Ru(TeO3)2 (P21/c), 99Ru Mössbauer spectrum by r2SCAN meta-GGA => isomeric shift of ruthenium referred to Ru metal -0.24 mm/s, Ru Mössbauer quadrupole coupling constant e²qQ 1.45 mm/s, electric field gradient (EFG) V_zz at ruthenium nuclei 18.8 ×10²¹ V/m², asymmetry parameter of the electric field gradient at Ru 0.07
Zr2Ta2Ru (I4/mmm), 99Ru Mössbauer spectrum by r2SCAN meta-GGA => isomeric shift of ruthenium referred to Ru metal -0.07 mm/s, Ru Mössbauer quadrupole coupling constant e²qQ -0.37 mm/s, electric field gradient (EFG) V_zz at ruthenium nuclei -4.81 ×10²¹ V/m², asymmetry parameter of the electric field gradient at Ru 0.00
cubic LaRuGa3 (Pm-3m, no. 221), Mössbauer hyperfine parameters of 99Ru by r2SCAN meta-GGA => isomeric shift of ruthenium referred to Ru metal -0.27 mm/s, Ru Mössbauer quadrupole coupling constant e²qQ 0.00 mm/s
cubic TaNbVRu (F-43m, no. 216), Mössbauer hyperfine parameters of 99Ru by r2SCAN meta-GGA => isomeric shift of ruthenium referred to Ru metal 0.16 mm/s, Ru Mössbauer quadrupole coupling constant e²qQ 0.00 mm/s
orthorhombic La7Ru2Au2 (Imm2, no. 44), Mössbauer hyperfine parameters of 99Ru by r2SCAN meta-GGA => isomeric shift of ruthenium referred to Ru metal 0.10 mm/s, Ru Mössbauer quadrupole coupling constant e²qQ -0.90 mm/s, electric field gradient (EFG) V_zz at ruthenium nuclei -11.6 ×10²¹ V/m², asymmetry parameter of the electric field gradient at Ru 0.64
Sc3RuGe3 (C2/m), 99Ru Mössbauer spectrum by r2SCAN meta-GGA => isomeric shift of ruthenium referred to Ru metal -0.34 mm/s, Ru Mössbauer quadrupole coupling constant e²qQ -0.26 mm/s, electric field gradient (EFG) V_zz at ruthenium nuclei -3.39 ×10²¹ V/m², asymmetry parameter of the electric field gradient at Ru 0.80
Nb6Mo5Ru (Immm), 99Ru Mössbauer spectrum by r2SCAN meta-GGA => isomeric shift of ruthenium referred to Ru metal 0.06 mm/s, Ru Mössbauer quadrupole coupling constant e²qQ 0.02 mm/s
tetragonal RuRhIn2 (P4/mmm, no. 123), Mössbauer hyperfine parameters of 99Ru by r2SCAN meta-GGA => isomeric shift of ruthenium referred to Ru metal -0.81 mm/s, Ru Mössbauer quadrupole coupling constant e²qQ -0.26 mm/s, electric field gradient (EFG) V_zz at ruthenium nuclei -3.30 ×10²¹ V/m², asymmetry parameter of the electric field gradient at Ru 0.00
rhombohedral RuRh2IrGa4 (R-3m, no. 166), Mössbauer hyperfine parameters of 99Ru by r2SCAN meta-GGA => isomeric shift of ruthenium referred to Ru metal -0.65 mm/s, Ru Mössbauer quadrupole coupling constant e²qQ -0.10 mm/s, electric field gradient (EFG) V_zz at ruthenium nuclei -1.27 ×10²¹ V/m², asymmetry parameter of the electric field gradient at Ru 0.00
cubic VNiRuGa (F-43m, no. 216), Mössbauer hyperfine parameters of 99Ru by r2SCAN meta-GGA => isomeric shift of ruthenium referred to Ru metal -0.20 mm/s, Ru Mössbauer quadrupole coupling constant e²qQ 0.00 mm/s
orthorhombic V4Mo3Ru (Pmmm, no. 47), Mössbauer hyperfine parameters of 99Ru by r2SCAN meta-GGA => isomeric shift of ruthenium referred to Ru metal 0.12 mm/s, Ru Mössbauer quadrupole coupling constant e²qQ 0.47 mm/s, electric field gradient (EFG) V_zz at ruthenium nuclei 6.00 ×10²¹ V/m², asymmetry parameter of the electric field gradient at Ru 0.28
orthorhombic Sc5RuIn2 (Pbam, no. 55), Mössbauer hyperfine parameters of 99Ru by r2SCAN meta-GGA => isomeric shift of ruthenium referred to Ru metal 0.18 mm/s, Ru Mössbauer quadrupole coupling constant e²qQ -0.76 mm/s, electric field gradient (EFG) V_zz at ruthenium nuclei -9.85 ×10²¹ V/m², asymmetry parameter of the electric field gradient at Ru 0.48
HfCo4Ru (F-43m), 99Ru Mössbauer spectrum by r2SCAN meta-GGA => isomeric shift of ruthenium referred to Ru metal -0.20 mm/s, Ru Mössbauer quadrupole coupling constant e²qQ 0.00 mm/s
monoclinic RuSi (P21/c, no. 14), Mössbauer hyperfine parameters of 99Ru by r2SCAN meta-GGA => isomeric shift of ruthenium referred to Ru metal -0.38 mm/s, Ru Mössbauer quadrupole coupling constant e²qQ 0.54 mm/s, electric field gradient (EFG) V_zz at ruthenium nuclei 7.03 ×10²¹ V/m², asymmetry parameter of the electric field gradient at Ru 0.43
tetragonal BaRu2Sb2 (I4/mmm, no. 139), Mössbauer hyperfine parameters of 99Ru by r2SCAN+rVV10 => isomeric shift of ruthenium referred to Ru metal -0.65 mm/s, Ru Mössbauer quadrupole coupling constant e²qQ 0.06 mm/s, electric field gradient (EFG) V_zz at ruthenium nuclei 0.81 ×10²¹ V/m², asymmetry parameter of the electric field gradient at Ru 0.00
hexagonal Y2MnRu3 (P63/mmc, no. 194), Mössbauer hyperfine parameters of 99Ru by r2SCAN meta-GGA => isomeric shift of ruthenium referred to Ru metal 0.12 mm/s, Ru Mössbauer quadrupole coupling constant e²qQ 0.20 mm/s, electric field gradient (EFG) V_zz at ruthenium nuclei 2.62 ×10²¹ V/m², asymmetry parameter of the electric field gradient at Ru 0.97
La3RuSi2 (Pnma), 99Ru Mössbauer spectrum by r2SCAN meta-GGA => isomeric shift of ruthenium referred to Ru metal -0.12 mm/s, Ru Mössbauer quadrupole coupling constant e²qQ 1.31 mm/s, electric field gradient (EFG) V_zz at ruthenium nuclei 16.9 ×10²¹ V/m², asymmetry parameter of the electric field gradient at Ru 0.42
Y2Ru3Ge (R-3m), 99Ru Mössbauer spectrum by r2SCAN meta-GGA => isomeric shift of ruthenium referred to Ru metal -0.12 mm/s, Ru Mössbauer quadrupole coupling constant e²qQ 0.50 mm/s, electric field gradient (EFG) V_zz at ruthenium nuclei 6.41 ×10²¹ V/m², asymmetry parameter of the electric field gradient at Ru 0.92
hexagonal Sc3Zr3RuTe2 (P-62m, no. 189), Mössbauer hyperfine parameters of 99Ru by r2SCAN meta-GGA => isomeric shift of ruthenium referred to Ru metal 0.32 mm/s, Ru Mössbauer quadrupole coupling constant e²qQ 1.33 mm/s, electric field gradient (EFG) V_zz at ruthenium nuclei 17.2 ×10²¹ V/m², asymmetry parameter of the electric field gradient at Ru 0.00
tetragonal Sc4Ni3Ru (P4/mmm, no. 123), Mössbauer hyperfine parameters of 99Ru by r2SCAN meta-GGA => isomeric shift of ruthenium referred to Ru metal -0.03 mm/s, Ru Mössbauer quadrupole coupling constant e²qQ 0.38 mm/s, electric field gradient (EFG) V_zz at ruthenium nuclei 4.93 ×10²¹ V/m², asymmetry parameter of the electric field gradient at Ru 0.00
orthorhombic TmRuSi (Pnma, no. 62), Mössbauer hyperfine parameters of 99Ru by r2SCAN meta-GGA => isomeric shift of ruthenium referred to Ru metal -0.21 mm/s, Ru Mössbauer quadrupole coupling constant e²qQ 0.46 mm/s, electric field gradient (EFG) V_zz at ruthenium nuclei 5.90 ×10²¹ V/m², asymmetry parameter of the electric field gradient at Ru 0.28
orthorhombic RuAsP (Pmn21, no. 31), Mössbauer hyperfine parameters of 99Ru by r2SCAN meta-GGA => isomeric shift of ruthenium referred to Ru metal -0.32 mm/s, Ru Mössbauer quadrupole coupling constant e²qQ 1.21 mm/s, electric field gradient (EFG) V_zz at ruthenium nuclei 15.7 ×10²¹ V/m², asymmetry parameter of the electric field gradient at Ru 0.87
Zr6RuSi2 (P-62m), 99Ru Mössbauer spectrum by r2SCAN meta-GGA => isomeric shift of ruthenium referred to Ru metal 0.33 mm/s, Ru Mössbauer quadrupole coupling constant e²qQ 1.01 mm/s, electric field gradient (EFG) V_zz at ruthenium nuclei 13.0 ×10²¹ V/m², asymmetry parameter of the electric field gradient at Ru 0.00
tetragonal Ru2GeSi (P4/mmm, no. 123), Mössbauer hyperfine parameters of 99Ru by r2SCAN meta-GGA => isomeric shift of ruthenium referred to Ru metal -0.54 mm/s, Ru Mössbauer quadrupole coupling constant e²qQ 0.04 mm/s, electric field gradient (EFG) V_zz at ruthenium nuclei 0.51 ×10²¹ V/m², asymmetry parameter of the electric field gradient at Ru 0.00